DFT results

Formula; System; Theory; Remark; Relative energy of the transition state (zero: separated neutral site and HCl gas molecule) [eV]
O vacancy near the SiO2/strained-Si0.75Ge0.25(001) interface, strain set by Si; 0.9 Å into the Si0.75Ge0.25 from interface 1, total charge 0, reaction: Si-Si + HCl → Si-Cl + H-Si; RPBE; "one path at one site in one model; an end point may not be fully relaxed; more than one step, with one saddle converged; not checked against measurements"; 1.92